Simulation summary

compound & method & remark & result \\
\hline
the gas-phase ligand exchange TiI4 + SiCl4 → TiClI3 + SiCl3I & ωB97M-V//ωB97X-D3(BJ) & not checked against measurements & activation enthalpy at 298 K (from separated reactants, singlet path) 125.2 kJ/mol \\
the gas-phase reaction IrHF5 → IrF4 + HF & ωB97M(2)//PBE0-D3(BJ) & not checked against measurements; a lower saddle may have been missed & activation enthalpy at 298 K (one step) 76.6 kJ/mol \\
the gas-phase reaction Zr(N(CH3)2)4 → Zr(CH3NCH2)(N(CH3)2)2 + HN(CH3)2 & optB88-vdW//PBE0-D3(BJ) & the same calculation in ωB97M-V missed its lab check on main-group barriers; the saddle lies below the separated products & activation enthalpy at 298 K (one step) 138.3 kJ/mol \\
gas-phase reaction ZrCl3(NMe2) → ZrHCl3 + MeN=CH2 & ωB97M(2)//PBE0-D3(BJ) & not checked against measurements; the saddle lies below the separated products & activation enthalpy at 298 K (one step) 188.5 kJ/mol \\
formation of IrH(NH2)Cl(CO)3 from IrCl(CO)3 and NH3 by gas-phase oxidative addition & ωB97M-V//ωB97X-D3(BJ) & this method missed its lab check on activation energies & activation enthalpy at 298 K (from separated reactants, singlet path) 166.3 kJ/mol \\
the gas-phase reaction TiCl3(StBu) → TiCl3(SH) + Me2C=CH2 & ωB97M(2)//ωB97M-V & not checked against measurements; a lower saddle may have been missed & activation enthalpy at 298 K (one step) 146.7 kJ/mol \\
gas-phase reaction InCl2(StBu) → InCl2(SH) + Me2C=CH2 & r2SCAN-D4//PBE0-D3(BJ) & not checked against measurements & activation enthalpy at 298 K (one step) 175.7 kJ/mol \\
gas-phase reaction BiMe3 + NH3 → BiMe2(NH2) + CH4 & r2SCAN-D4//PBE0-D3(BJ) & not checked against measurements; the barrier from the reactants' complex may be much higher & activation enthalpy at 298 K (one step, from separated reactants) 159.1 kJ/mol \\
the gas-phase reaction Si3H8 + H2O → SiH(SiH3)2(OH) + H2 & r2SCAN-D4//PBE0-D3(BJ) & not checked against measurements; the barrier from the reactants' complex may be much higher & activation enthalpy at 298 K (one step, from separated reactants) 132.7 kJ/mol \\
gas-phase reaction Mg(nPr)2 → MgH(nPr) + propene & CCSD(T)//PBE0-D3(BJ) & not checked against measurements & activation enthalpy at 298 K (one step) 131.0 kJ/mol \\
gas-phase reaction Ti(OtBu)4 + H2 → TiH(OtBu)3 + tBuOH & ωB97M(2)//PBE0-D3(BJ) & not checked against measurements & activation enthalpy at 298 K (one step, from separated reactants) 151.2 kJ/mol \\
gas-phase reaction Sn(OtBu)4 + H2O → Sn(OH)(OtBu)3 + tBuOH & ωB97M(2)//PBE0-D3(BJ) & not checked against measurements; the barrier from the reactants' complex may be much higher & activation enthalpy at 298 K (one step, from separated reactants) 13.1 kJ/mol \\